DFT results

Calculations on Sb_Cu in chalcopyrite copper gallium telluride (1 in 8) with DFT-r2SCAN yield an a-axis lattice constant of 6.117 angstrom, a c-axis lattice parameter of 12.26 angstrom, a mean distance between the dopant and its 4 nearest neighbours of 3.011 angstrom and a relative change in volume per atom of 4.935 %.

Calculations on Ti4In2C (#141) with DFT-r2SCAN yield an a-axis lattice constant of 4.203 angstrom, a c-axis lattice parameter of 25.83 angstrom, a calculated density of 6.306 g cm⁻³, an average nearest-neighbour interatomic distance of 2.346 angstrom and a minimum nearest-neighbour distance of 2.102 angstrom.